* Ge$_3$C in P$\bar{4}$m2, tetragonal: optPBE-vdW Debye temperature (elastic) 429.6 K
* BaGeO$_3$ in R$\bar{3}$, rhombohedral: HISS theoretical bandgap 6.01 eV
* AgPt$_5$ in P4/mmm, tetragonal: r²SCAN density ρ 19.25 g/cm3, mean distance to the closest neighbouring atom 2.780 Å, lattice parameter a 2.781 Å, length of lattice vector c 12.09 Å, ⟨d$_{NN}$⟩ (Pt site, 12-fold coordination) 2.795 Å
* MoSiGe in P3$_2$12, trigonal: HSE theoretical lowest direct bandgap 0.965 eV